Calculated properties

Al2PSb (R3m) by DFT-PBEsol (remark: without LO-TO splitting) => highest Γ-point phonon frequency 413 cm^-1
monoclinic MoS4Ta (Pm, no. 6), -1.2% biaxial strain in the (001) plane by PBE+D3(BJ) => unit cell dimension a 5.547 Å, b 3.196 Å, c 6.182 Å, mass density 6.441 g/cm^3, mean NN distance 2.414 Å, shortest Mo–X distance (X in the first shell) 2.408 Å
Mg2Zn2SeTe3 (R3m) by DFT (r2SCAN) => calculated direct band gap 1.778 eV
cubic KNaNbO6Sb (F-43m, no. 216), +1.5% biaxial strain in the (110) plane by DFT-PBEsol (remark: doubtful) => m_e* 0.34 m_e
Pt2Si3 (P63/mmc), +2% uniaxial strain along [1-100] by PET-OMat-S (machine-learned potential) => E_strained − E_unstrained 1.867 meV/atom, uniaxial stress (+ tensile, − compressive) 1.856 GPa
trigonal MgO3Zn2 (P3m1, no. 156), -0.75% biaxial strain in the (0001) plane by PBE+D3(BJ) => E_strained − E_unstrained 1.120 meV/atom, average in-plane normal stress (+ tensile, − compressive) -1.850 GPa
orthorhombic K2Se3 (Pnma, no. 62), on the lattice of K2Te3 by DFT-PBEsol => calculated band gap 0.93 eV
monoclinic ordered Hf0.5Ti0.5F4 (P2, no. 3) by PBE+D3(BJ) => mass density 4.270 g/cm^3, mean NN distance 1.887 Å, unit cell dimension a 5.084 Å, b 6.010 Å, c 5.111 Å, cell angle beta (conventional cell) 109.6 °
tetragonal BaCa2OPb (P4/mmm, no. 123), -0.5% biaxial strain in the (100) plane by DFT-PBE => c 5.383 Å, mass density 5.383 g/cm^3, mean NN distance 2.754 Å, shortest Ca–X distance (X in the first shell) 2.501 Å, longest Ca bond length in the first coordination shell 2.524 Å, strain along the (100) plane normal 0.426 %
HfZrO4 (P-4m2) by MACE-MPA-0 (machine-learned potential) => average volume per atom 11.5 Å³/atom
tetragonal AgLiO (I4/mmm, no. 139) by MACE-MPA-0+D3(BJ) (machine-learned potential) (remark: without LO-TO splitting) => highest Γ-point phonon frequency 688 cm^-1
ZrTiN2I2 (Pmm2) by r2SCAN+rVV10 => average volume per atom 22.6 Å³/atom
monoclinic ordered ZnS0.75Se0.25 (Pm, no. 6) by rSCAN => calculated band gap 2.37 eV
cubic ordered CdTe0.25S0.75 (P-43m, no. 215), +2.4% uniaxial strain along [111], other dimensions held by DFT (LDA) (remark: without LO-TO splitting) => highest Γ-point phonon frequency 265 cm^-1
tetragonal As3NaZn4 (P4/mmm, no. 123) by DFT (r2SCAN) => formation enthalpy -0.30 eV/atom
rhombohedral ordered GeSe0.4Te0.6 (R-3m, no. 166), at 2 GPa by DFT (r2SCAN) => unit cell dimension a 4.083 Å, c 49.79 Å, mass density 6.263 g/cm^3, mean NN distance 2.871 Å, shortest Se–X distance (X in the first shell) 2.811 Å, longest Se bond length in the first coordination shell 2.815 Å
monoclinic BiClMnS2 (C2/m, no. 12) by SCAN => calculated band gap 1.10 eV
FeNi3B2 (Fmm2) by DFT (LDA) => D(E) averaged from about 0.2 eV below to about 0.2 eV above E_F 0.822 states/eV per atom, spin polarization near the Fermi level -27.81 %, maximum spin magnetic moment on a single atom 1.639 μ_B
trigonal ordered In0.5Al0.5P0.5As0.5 (P3m1, no. 156) by DFT (r2SCAN) => formation enthalpy -0.49 eV/atom
MgLu2O4 (I4/mmm), on the lattice of MgLa2O4 by DFT-PBE => m_e* 0.28 m_e
monoclinic NiSi8Ti7 (Pm, no. 6), -1.5% biaxial strain in the (001) plane by DFT-PBEsol => unit cell dimension a 6.225 Å, b 3.575 Å, c 10.06 Å, mass density 4.589 g/cm^3, mean NN distance 2.432 Å, shortest Ni–X distance (X in the first shell) 2.268 Å
GeHgTe2 (R-3m) by DFT-PBE => Debye temperature (elastic) 171.7 K
AlCo3 (P-6m2), on the lattice of FeCo3 by DFT (r2SCAN) => total magnetic moment per atom 1.23 μB/atom
beta-tridymite SiO2 (P63/mmc) by SevenNet-l3i5 (machine-learned potential) => formation enthalpy -2.79 eV/atom; vs measured: SiO2 (α): formation enthalpy -910.86 kJ/mol (298 K)